Computed values

According to PET-MAD, by classical dynamics, double perovskite Ba$_{2}$ScNbO$_{6}$ (element: O, temperature: 1200, vacancies: 2) (remark: an upper limit) has a log₁₀ of the oxygen self-diffusion coefficient (or its upper limit) from molecular dynamics with a universal machine-learning potential at 1200 K with 2% of O sites vacant of -7.09 cm²/s and a log10 partial ionic conductivity of oxygen at 1200 K with 2% of O sites unoccupied (MD with a universal ML force field, value or upper bound) of -1.90 S/cm.

At the PET-MAD, by classical dynamics level, Ba$_{2}$BiSbO$_{6}$ (space group Fm$\bar{3}$m, No. 225) (element: O, temperature: 1200, vacancies: 2) (remark: an upper limit) shows a log₁₀ of the oxygen self-diffusion coefficient (or its upper limit) from molecular dynamics with a universal machine-learning potential at 1200 K with 2% of O sites vacant of -6.64 cm²/s and a log10 partial ionic conductivity of oxygen at 1200 K with 2% of O sites unoccupied (MD with a universal ML force field, value or upper bound) of -1.77 S/cm.

At the PET-MAD, by classical dynamics level, Ba$_{2}$HfZrO$_{6}$ (space group Fm$\bar{3}$m, No. 225) (element: O, temperature: 1200, vacancies: 2) (remark: an upper limit) shows a log₁₀ of the oxygen self-diffusion coefficient (or its upper limit) from molecular dynamics with a universal machine-learning potential at 1200 K with 2% of O sites vacant of -7.61 cm²/s and a log10 partial ionic conductivity of oxygen at 1200 K with 2% of O sites unoccupied (MD with a universal ML force field, value or upper bound) of -2.09 S/cm.

At the PET-MAD, by classical dynamics level, alpha-PbO2-type stannic oxide (space group Pbcn, No. 60) (element: O, temperature: 1200, vacancies: 2) (remark: an upper limit) shows a log₁₀ of the oxygen self-diffusion coefficient (or its upper limit) from molecular dynamics with a universal machine-learning potential at 1200 K with 2% of O sites vacant of -8.29 cm²/s and a log10 partial ionic conductivity of oxygen at 1200 K with 2% of O sites unoccupied (MD with a universal ML force field, value or upper bound) of -2.77 S/cm.